DFT results

[evGW0@r²SCAN] Ba5AsP7 [Cm]: theoretical band gap = 1.55 eV
[rVV10] HfPtSSe3 [P3m1]: theoretical band gap = 0.19 eV
[HSE06] cubic GaN, [110], [001] shear strain component = +3.6%: theoretical band gap = 2.87 eV; vs observed: unstrained GaN (zincblende, F-43m): band gap 3.28 eV
[HSE06] CuHf2Ru [Fm-3m], uniaxially strained by -0.8% along [110]: theoretical band gap = 0.00 eV